We ran r2SCAN on the Co3Al5O12(10-14) surface (No. 146) (no spin) and found that its surface energy is 1.9 J/m².

When GdIn3Ga8F36 (No. 150) (pair: Ga Gd) is calculated with a learned potential, the cost of the cheapest exchange of two atoms by a learned potential, in cells that it relaxed and DFT didn't is 0.91 eV and the height of the lowest other order in the smallest cells, or in any if it lies clearly below the crystal, by a learned potential, in cells that it relaxed and DFT didn't is 20 meV per atom.